When a neutral Cu interstitial in Ge2Si5 [Imm2] (28-atom cell) is calculated with DFT-PBEsol (remark: doubtful), the net spin magnetization integrated over the cell is 0.019 μB and the maximum site-projected spin moment is 0.003 μB.

We ran DFT (LDA) on a Zn dopant on a Co site (Zn_Co) (4-fold site) in cubic Co5O8 [F-43m] (1/10 substitution) and found that its net spin magnetization integrated over the cell is 6.392 μB and its maximum site-projected spin moment is 2.463 μB.

When a neutral vacancy on the Zn sublattice (V_Zn) in orthorhombic MgZnSiO4 [Imma] (28 atoms/cell) is calculated with PBE+D3, the net spin magnetization integrated over the cell is 1.958 μB and the maximum site-projected spin moment is 0.244 μB.

We ran WC on F substituting for O (site 8 of 8) in HfTi2SiO8 [Pm] (6.25% F) and found that its net spin magnetization integrated over the cell is 0.988 μB and its maximum site-projected spin moment is 0.299 μB.